Calculated properties

We ran r²SCAN+rVV10 on Cu2GeTe3 [Imm2] and found that its Wulff shape elongation is 1.05, its particle flatness (Wulff model) is 1.05, its area-averaged γ of the equilibrium crystal shape (ECS) is 0.49 J/m^2, its 5 nm particle formation energy is 0.005 eV per atom and its degree of sphericity of the equilibrium crystal habit is 0.95.
We ran r²SCAN+rVV10 on lithium strontium tin telluride (Li₂SrSnTe₄) [I4̄2m] and found that its Wulff shape elongation is 1.21, its particle flatness (Wulff model) is 1, its percentage of total facet area from the dominant form in the equilibrium morphology is 33 %, its area-averaged γ of the equilibrium crystal shape (ECS) is 0.424 J/m^2, its 5 nm particle formation energy is -0.898 eV per atom and its degree of sphericity of the equilibrium crystal habit is 0.94.
When Sc₂GeTe₄ [C2/m] is calculated with r²SCAN+rVV10, the Wulff shape elongation is 1.13, the particle flatness (Wulff model) is 1.898, the percentage of total facet area from the dominant form in the equilibrium morphology is 44 %, the area-averaged γ of the equilibrium crystal shape (ECS) is 0.38 J/m^2, the 5 nm particle formation energy is -0.896 eV per atom and the degree of sphericity of the equilibrium crystal habit is 0.82.
We ran r²SCAN+rVV10 on rubidium gallium selenide (Rb₂Ga₂Se₃) [C2/m] and found that its Wulff shape elongation is 1.15, its particle flatness (Wulff model) is 1.02, its percentage of total facet area from the dominant form in the equilibrium morphology is 53 %, its area-averaged γ of the equilibrium crystal shape (ECS) is 0.36 J/m^2, its 5 nm particle formation energy is -0.976 eV per atom and its degree of sphericity of the equilibrium crystal habit is 0.863.
We ran r²SCAN on CrB-type VB [Cmcm] and found that its Wulff shape elongation is 1.05, its particle flatness (Wulff model) is 1.03, its percentage of total facet area from the dominant form in the equilibrium morphology is 53 %, its area-averaged γ of the equilibrium crystal shape (ECS) is 3.767 J/m^2, its 5 nm particle formation energy is -0.647 eV per atom and its degree of sphericity of the equilibrium crystal habit is 0.93.
We ran r²SCAN+rVV10 on GaSbTe2 [R-3m] and found that its Wulff shape elongation is 1, its particle flatness (Wulff model) is 1.06, its area-averaged γ of the equilibrium crystal shape (ECS) is 0.396 J/m^2, its 5 nm particle formation energy is -0.041 eV per atom and its degree of sphericity of the equilibrium crystal habit is 0.95.
We ran r²SCAN+rVV10 on thallium gold oxide (TlAuO₂) [R3̄m] and found that its Wulff shape elongation is 1.55, its particle flatness (Wulff model) is 1, its percentage of total facet area from the dominant form in the equilibrium morphology is 62 %, its area-averaged γ of the equilibrium crystal shape (ECS) is 0.799 J/m^2, its 5 nm particle formation energy is -0.411 eV per atom and its degree of sphericity of the equilibrium crystal habit is 0.88.
When scandium bismuth telluride (Sc₅Bi₄Te) [I4/m] is calculated with r²SCAN+rVV10, the Wulff shape elongation is 1, the particle flatness (Wulff model) is 1.003, the area-averaged γ of the equilibrium crystal shape (ECS) is 0.62 J/m^2, the 5 nm particle formation energy is -0.809 eV per atom and the degree of sphericity of the equilibrium crystal habit is 0.81.
We ran r²SCAN on Hf3TiO8 [P-1] and found that its Wulff shape elongation is 1.04, its particle flatness (Wulff model) is 1.087, its percentage of total facet area from the dominant form in the equilibrium morphology is 26 %, its area-averaged γ of the equilibrium crystal shape (ECS) is 1.26 J/m^2, its 5 nm particle formation energy is -3.538 eV per atom and its degree of sphericity of the equilibrium crystal habit is 0.90.
We ran r²SCAN on manganese rhodium selenide (Mn₂RhSe₄) [C2/m] and found that its Wulff shape elongation is 1.22, its particle flatness (Wulff model) is 1.73, its percentage of total facet area from the dominant form in the equilibrium morphology is 42 %, its area-averaged γ of the equilibrium crystal shape (ECS) is 0.37 J/m^2, its 5 nm particle formation energy is -0.617 eV per atom and its degree of sphericity of the equilibrium crystal habit is 0.801.
We ran r²SCAN on yttrium iridium oxide (YIrO₄) [P2₁/c] and found that its Wulff shape elongation is 1.08, its particle flatness (Wulff model) is 1.1, its percentage of total facet area from the dominant form in the equilibrium morphology is 22 %, its area-averaged γ of the equilibrium crystal shape (ECS) is 1.27 J/m^2, its 5 nm particle formation energy is -1.982 eV per atom and its degree of sphericity of the equilibrium crystal habit is 0.931.
We ran r²SCAN+rVV10 on Sc3In2Se6 [C2/m] and found that its Wulff shape elongation is 1.01, its particle flatness (Wulff model) is 2.86, its percentage of total facet area from the dominant form in the equilibrium morphology is 57 %, its area-averaged γ of the equilibrium crystal shape (ECS) is 0.328 J/m^2, its 5 nm particle formation energy is -1.373 eV per atom and its degree of sphericity of the equilibrium crystal habit is 0.75.
We ran r²SCAN+rVV10 on Sr3Bi2Te2S4 [R-3m] and found that its Wulff shape elongation is 1, its particle flatness (Wulff model) is 3.74, its percentage of total facet area from the dominant form in the equilibrium morphology is 61 %, its area-averaged γ of the equilibrium crystal shape (ECS) is 0.29 J/m^2, its 5 nm particle formation energy is -1.404 eV per atom and its degree of sphericity of the equilibrium crystal habit is 0.67.
When Ta2Cu [I4/mcm] is calculated with r²SCAN, the Wulff shape elongation is 1.01, the particle flatness (Wulff model) is 1, the area-averaged γ of the equilibrium crystal shape (ECS) is 2.64 J/m^2, the 5 nm particle formation energy is 0.350 eV per atom and the degree of sphericity of the equilibrium crystal habit is 0.97.
When Ba3Tl2 [I4/mmm] is calculated with rev-vdW-DF2, the Wulff shape elongation is 1, the particle flatness (Wulff model) is 1.59, the percentage of total facet area from the dominant form in the equilibrium morphology is 34 %, the area-averaged γ of the equilibrium crystal shape (ECS) is 0.41 J/m^2, the 5 nm particle formation energy is -0.241 eV per atom and the degree of sphericity of the equilibrium crystal habit is 0.89.
We ran r²SCAN on LaRh3Si2 [Imma] and found that its Wulff shape elongation is 1.02, its particle flatness (Wulff model) is 1.011, its percentage of total facet area from the dominant form in the equilibrium morphology is 28 %, its area-averaged γ of the equilibrium crystal shape (ECS) is 1.73 J/m^2, its 5 nm particle formation energy is -0.896 eV per atom and its degree of sphericity of the equilibrium crystal habit is 0.95.
When sodium zinc fluoride (NaZn₂F₆) [P3̄1m] is calculated with r²SCAN, the Wulff shape elongation is 1, the particle flatness (Wulff model) is 1.31, the area-averaged γ of the equilibrium crystal shape (ECS) is 0.34 J/m^2, the 5 nm particle formation energy is -2.353 eV per atom, the degree of sphericity of the equilibrium crystal habit is 0.89 and the area fraction of {0001} facets in the Wulff shape is 5.7 %.
We ran r²SCAN on scandium titanium nitride (Sc₅TiN₆) [C2/m] and found that its Wulff shape elongation is 1, its particle flatness (Wulff model) is 1, its area-averaged γ of the equilibrium crystal shape (ECS) is 1.38 J/m^2, its 5 nm particle formation energy is -2.004 eV per atom and its degree of sphericity of the equilibrium crystal habit is 0.81.
When intermetallic CrRh₇ [Fm3̄m] is calculated with r²SCAN, the Wulff shape elongation is 1, the particle flatness (Wulff model) is 1, the percentage of total facet area from the dominant form in the equilibrium morphology is 59 %, the area-averaged γ of the equilibrium crystal shape (ECS) is 2.362 J/m^2, the 5 nm particle formation energy is 0.167 eV per atom and the degree of sphericity of the equilibrium crystal habit is 0.94.
When intermetallic Ta₂NbRu [Fm3̄m] is calculated with r²SCAN, the Wulff shape elongation is 1, the particle flatness (Wulff model) is 1, the area-averaged γ of the equilibrium crystal shape (ECS) is 2.781 J/m^2, the 5 nm particle formation energy is 0.069 eV per atom and the degree of sphericity of the equilibrium crystal habit is 0.95.
We ran r²SCAN on kagome Fe₃Sn₂ [R3̄m] and found that its Wulff shape elongation is 1, its particle flatness (Wulff model) is 1.06, its percentage of total facet area from the dominant form in the equilibrium morphology is 46 %, its area-averaged γ of the equilibrium crystal shape (ECS) is 1.04 J/m^2, its 5 nm particle formation energy is 0.212 eV per atom and its degree of sphericity of the equilibrium crystal habit is 0.91.
We ran r²SCAN on D03 Fe₃Si and found that its Wulff shape elongation is 1, its particle flatness (Wulff model) is 1, its area-averaged γ of the equilibrium crystal shape (ECS) is 2.218 J/m^2, its 5 nm particle formation energy is -0.013 eV per atom and its degree of sphericity of the equilibrium crystal habit is 0.97.
When BaDyCuTe3 [Cmcm] is calculated with r²SCAN+rVV10, the Wulff shape elongation is 1.007, the particle flatness (Wulff model) is 1.1, the percentage of total facet area from the dominant form in the equilibrium morphology is 45 %, the area-averaged γ of the equilibrium crystal shape (ECS) is 0.52 J/m^2, the 5 nm particle formation energy is -1.342 eV per atom and the degree of sphericity of the equilibrium crystal habit is 0.90.
We ran r²SCAN on potassium plutonium oxide (K₂PuO₄) [I4/mmm] and found that its Wulff shape elongation is 1, its percentage of total facet area from the dominant form in the equilibrium morphology is 57 % and its area fraction of {001} facets in the Wulff shape is 56.8 %.